Calculated properties

compound, symmetry, theory, relative spread of the superconducting gap Δ_k across the Fermi surface in r2SCAN [%], r2SCAN superconducting coherence length in the clean limit [nm], "λ_L (clean limit, r2SCAN) [nm]", electron–phonon coupling constant times mean square phonon energy [meV²], Allen-Dynes logarithmic average frequency ω_ln calculated with the r2SCAN functional [meV]
YMgZn₄, P6/mmm, DFT (r2SCAN), 45, 527, 42, 115.9, 11.9